{"compound": "YNiZn", "space_group": "Pmma", "method": "r²SCAN", "hyperbolic window width [eV]": 0.00, "mean interband ε″ (800–2500 nm)": 45}